formula; system; method; remark; log k upper limit (base 10, k in s⁻¹) at 300 °C and 100 Pa N2
gas-phase reaction Al(dmap)(CH3)2 → Al(CH3)2 + dmap; dmap: 1-dimethylamino-2-propoxide; a collision-limit estimate on CCSD(T)//PBE0-D3(BJ) with Lindemann falloff; not checked against measurements; -33.1
the gas-phase reaction Al(CH3)3 → Al(CH3)2 + CH3; -; a collision-limit estimate on PBE0-D3(BJ) with Lindemann falloff; not checked against measurements; -12.5
gas-phase reaction CH3C(O)CHCCH2 → CH2CCHCO + CH3; -; a collision-limit estimate on ωB97M(2)//PBE0-D3(BJ) with Lindemann falloff; not checked against measurements; -14.2
the gas-phase reaction Co(tmeda)Cl2 → Co(tmeda)Cl + Cl; tmeda: tetramethylethylenediamine; a collision-limit estimate on CCSD(T)//PBE0-D3(BJ) with Lindemann falloff; "not checked against measurements; the program warned about an electronic state"; -21.0
gas-phase reaction CH3CH(CH3)NCCHNC(CH3)CH3 → CH3C(CH3)NCHCN + CH3CHCH3; -; a collision-limit estimate on PBE0-D3(BJ) with Lindemann falloff; not checked against measurements; 3.8
gas-phase reaction Al(N(CH3)2)2(EtCp) → Al(N(CH3)2)(EtCp) + N(CH3)2; -; a collision-limit estimate on ωB97M(2)//PBE0-D3(BJ) with Lindemann falloff; not checked against measurements; -12.2
gas-phase reaction SiH3N(CH3)2 → SiH2N(CH3)2 + H; -; a collision-limit estimate on ωB97M-V//PBE0-D3(BJ) with Lindemann falloff; not checked against measurements; -17.4
the gas-phase reaction Al(CH3CH(CH2)CH3)2I → Al(CH3CH(CH2)CH3)2 + I; -; a collision-limit estimate on r2SCAN-D4//PBE0-D3(BJ) with Lindemann falloff; not checked against measurements; -15.8
gas-phase reaction CH3NCHC(CH2)OH → CH2C(OH)CHN + CH3; -; a collision-limit estimate on PBE0-D3(BJ) with Lindemann falloff; not checked against measurements; -11.2
gas-phase reaction IrCl(CO)3 → Ir(CO)3 + Cl; -; a collision-limit estimate on CCSD(T)//PBE0-D3(BJ) with Lindemann falloff; not checked against measurements; -18.0
gas-phase reaction MoOI4 → MoOI3 + I; -; a collision-limit estimate on PBE0-D3(BJ) with Lindemann falloff; not checked against measurements; 5.0
gas-phase reaction AlH2(Me-amd) → AlH + HMe-amd; HMe-amd: N,N'-dimethylacetamidine, Me-amd: N,N'-dimethylacetamidinate; transition-state theory on PBE0-D3(BJ) with Lindemann falloff; "the same calculation in ωB97M-V missed its lab check on main-group rates; the saddle lies below the separated products; a bond opens before this saddle, over an unknown barrier"; -10.7